PBE+D3(BJ) gives the (11-20) facet of ordered HgS0.5Se0.5 in P3m1, No. 156 (4.3 Å thin film) a conduction band minimum below the vacuum level of 3.94 eV. PBE+D3(BJ) predicts that an isolated sheet of InTe in P-6m2, No. 187 (2 ML) has a conduction band minimum below the vacuum level of 4.06 eV. PBEsol gives the (010) surface of SnGeO4 in Cmmm (6.6 Å film) a conduction band minimum below the vacuum level of 6.38 eV. HSE06 gives an isolated sheet of SnC a conduction band minimum below the vacuum level of 2.94 eV. optB86b-vdW predicts that a sheet of GeSb2Se2Te2 in R3m (1 layer) (remark: doubtful) has a conduction band minimum below the vacuum level of 5.04 eV. PBE+D3(BJ) gives a sheet of Sn3MgO4 in Amm2 (1 layer) (remark: doubtful) a conduction band minimum below the vacuum level of 2.06 eV. SCAN gives the (0001) facet of β-Si3N4 (7.3 Å thin film) a conduction band minimum below the vacuum level of 3.74 eV. Experiment gives Si3N4 (amorphous) an electron affinity of 2.1 eV. PBE+D3(BJ) predicts that a sheet of Al4InGaSe6 (remark: doubtful) has a conduction band minimum below the vacuum level of 3.57 eV. LDA gives an isolated sheet of ordered InSe0.5S0.5 in P-3m1, No. 164 (1L) (remark: doubtful) a conduction band minimum below the vacuum level of 4.48 eV. PBEsol predicts that the (010) facet of Lu2Se3 in Immm, No. 71 (8.3 Å thin film) has a conduction band minimum below the vacuum level of 4.04 eV. PBE0@PBE predicts that an isolated sheet of Ge2Bi2Se5 in P-3m1, No. 164 (2 ML) has a conduction band minimum below the vacuum level of 4.48 eV. PBE predicts that the (11-20) facet of CdSnMoO6 in P312, No. 149 (5.3 Å thin film) has a conduction band minimum below the vacuum level of 5.03 eV. LDA gives the (11-20) facet of ordered Sc0.75In0.25N in R-3m, No. 166 (6.5 Å thin film) a conduction band minimum below the vacuum level of 3.25 eV. PBE gives the (110) facet of Pb7S6Se in C2/m, No. 12 (8.3 Å thin film) a conduction band minimum below the vacuum level of 3.52 eV. HSE06@PBE gives the (11-20) facet of ordered Mg0.5Zn0.5O in P3m1, No. 156 (8.2 Å thin film) a conduction band minimum below the vacuum level of 3.31 eV. LDA predicts that the (010) facet of YScN2 in C2/m, No. 12 (8.3 Å thin film) has a conduction band minimum below the vacuum level of 2.57 eV.